formula  symmetry  theory  modulus of rigidity (G) [GPa]  Young's modulus (Y) [GPa]
Rb3(SH)2(SeH)  No. 11  r²SCAN+rVV10  6  15
Hf5Si3N  No. 193  PBEsol  121  295
Dy2Ge3O9  No. 2  r2SCAN  65  170
ordered ZnTe0.8Se0.2  No. 4  r2SCAN  26  66